Within r2SCAN, Pt₅CaSb₂ in Immm, orthorhombic is found to have a Pt–Sb nearest-neighbor distance of 2.55 Å and a Ca–Pt nearest-neighbor distance of 3.30 Å. Within r2SCAN, ZnAu₆Ba in R-3m, rhombohedral is found to have an Au–Zn nearest-neighbor distance of 2.54 Å and a Ba–Au nearest-neighbor distance of 3.39 Å. Within r2SCAN, Li2PtH4 in I4/mmm is found to have a Pt–H nearest-neighbor distance of 1.64 Å and a Li–H nearest-neighbor distance of 2.22 Å. Within r2SCAN, Tm₅ErN₆ in C2/m, monoclinic is found to have a Tm–N nearest-neighbor distance of 2.39 Å and an Er–N nearest-neighbor distance of 2.40 Å. Within r2SCAN, Sr₃Se₃O₈Cl₂ in Pnma, orthorhombic is found to have a Se–O nearest-neighbor distance of 1.66 Å, a Sr–O nearest-neighbor distance of 2.53 Å and a Sr–Cl nearest-neighbor distance of 3.01 Å. Ca2PdGa6 in P-3m1 was studied in r2SCAN, where its Pd–Ga nearest-neighbor distance equals 2.62 Å and its Ca–Ga nearest-neighbor distance equals 3.11 Å. Within r2SCAN, Cu₉Ni₃La in C2/m, monoclinic is found to have a d_NN(Cu–Cu) of 2.40 Å, a Ni–Cu nearest-neighbor distance of 2.40 Å and a La–Cu nearest-neighbor distance of 2.98 Å. Sn₂TeSe₂ in R-3m, rhombohedral was studied in r2SCAN+rVV10, where its Sn–Se nearest-neighbor distance equals 2.77 Å and its Sn–Te nearest-neighbor distance equals 3.09 Å. Within r2SCAN, AlAgNaF₆ in P4₂nm, tetragonal is found to have an Al–F nearest-neighbor distance of 1.78 Å, an Ag–F nearest-neighbor distance of 2.12 Å and a Na–F nearest-neighbor distance of 2.16 Å. Mg₂YLa in P4/mmm, tetragonal was studied in r2SCAN, where its Y–Mg nearest-neighbor distance equals 3.29 Å and its La–Mg nearest-neighbor distance equals 3.46 Å. Within r2SCAN, AgKF₅ in C2/m, monoclinic is found to have an Ag–F nearest-neighbor distance of 1.91 Å and a K–F nearest-neighbor distance of 2.75 Å. Pt₅Rh₃ in Cmmm, orthorhombic was studied in r2SCAN, where its Rh–Pt nearest-neighbor distance equals 2.73 Å, its d_NN(Rh–Rh) equals 2.74 Å and its d_NN(Pt–Pt) equals 2.75 Å. Mo₂Y₅C₇ in Cmmm, orthorhombic was studied in r2SCAN, where its d_NN(C–C) equals 1.35 Å, its Mo–C nearest-neighbor distance equals 2.09 Å and its Y–C nearest-neighbor distance equals 2.40 Å. Within r2SCAN+rVV10, Fe₃At₈ in C2/m, monoclinic is found to have a Fe–At nearest-neighbor distance of 2.59 Å. Mn₃MgBr₈ in R-3m, rhombohedral was studied in r2SCAN+U+rVV10, where its Mg–Br nearest-neighbor distance equals 2.68 Å and its Mn–Br nearest-neighbor distance equals 2.69 Å. PtCuO₄ in I4₁md, tetragonal was studied in r2SCAN, where its Cu–O nearest-neighbor distance equals 1.92 Å and its Pt–O nearest-neighbor distance equals 1.94 Å.